Computed values

According to hybrid DFT (HSE06), Cd7Ga3Sb3S7 (Pmm2) (carriers: holes) has a hole mass in HSE06, in the lightest direction of 0.09 mₑ, an assured density-of-states mass of the holes in HSE06 of 0.46 mₑ, a complexity factor of the holes in HSE06 of 2.8, an assured complexity factor of the holes in HSE06 of 2.8 and a least vertical distance from the holes' band to the next, near its edge, in HSE06 of 0.61 eV.
At the hybrid DFT (HSE06) level, Sr2CaSn6N6 (R-3, no. 148) (carriers: holes) shows a hole mass in HSE06, in the lightest direction of 0.24 mₑ, a hole mass in HSE06, in the heaviest direction of 1.74 mₑ, an assured density-of-states mass of the holes in HSE06 of 0.91 mₑ, a complexity factor of the holes in HSE06 of 2.6, an assured complexity factor of the holes in HSE06 of 2.4 and a least vertical distance from the holes' band to the next, near its edge, in HSE06 of 0.22 eV.
According to hybrid DFT (HSE06), Si8BC8P (P3m1, no. 156) has a hole mass in HSE06, in the lightest direction of 0.46 mₑ and an assured density-of-states mass of the holes in HSE06 of 1.04 mₑ.
According to hybrid DFT (HSE06), HfNbWO6(AsO4) (P2, no. 3) (carriers: holes) has a hole mass in HSE06, in the lightest direction of 0.21 mₑ, an assured density-of-states mass of the holes in HSE06 of 3.52 mₑ, a complexity factor of the holes in HSE06 of 18.5, an assured complexity factor of the holes in HSE06 of 13.7 and a least vertical distance from the holes' band to the next, near its edge, in HSE06 of 0.07 eV.
According to hybrid DFT (HSE06), K7Mg7H8F13 (P-4m2, no. 115) (carriers: holes) has a hole mass in HSE06, in the lightest direction of 0.81 mₑ, an assured density-of-states mass of the holes in HSE06 of 1.14 mₑ, a complexity factor of the holes in HSE06 of 0.9, an assured complexity factor of the holes in HSE06 of 0.9 and a least vertical distance from the holes' band to the next, near its edge, in HSE06 of 1.66 eV.
At the hybrid DFT (HSE06) level, GeS2 (P42/nmc, no. 137) (carriers: holes) shows a hole mass in HSE06, in the lightest direction of 1.04 mₑ, an assured density-of-states mass of the holes in HSE06 of 6.41 mₑ, a complexity factor of the holes in HSE06 of 13.4, an assured complexity factor of the holes in HSE06 of 9.8 and a least vertical distance from the holes' band to the next, near its edge, in HSE06 of 0.00 eV.
At the hybrid DFT (HSE06) level, AuAlTe2 (I-42d, no. 122) (carriers: holes) shows a hole mass in HSE06, in the lightest direction of 0.25 mₑ, a hole mass in HSE06, in the heaviest direction of 0.50 mₑ, an assured density-of-states mass of the holes in HSE06 of 0.33 mₑ, a complexity factor of the holes in HSE06 of 0.8, an assured complexity factor of the holes in HSE06 of 0.8 and a least vertical distance from the holes' band to the next, near its edge, in HSE06 of 0.08 eV.
At the hybrid DFT (HSE06) level, Sr6PbFe4O10Cl6 (P4/mmm, no. 123) (carriers: holes) (remark: without spin-orbit coupling) shows a hole mass in HSE06, in the lightest direction of 0.19 mₑ, an assured density-of-states mass of the holes in HSE06 of 0.59 mₑ, a complexity factor of the holes in HSE06 of 3.1, an assured complexity factor of the holes in HSE06 of 3.1 and a least vertical distance from the holes' band to the next, near its edge, in HSE06 of 1.56 eV.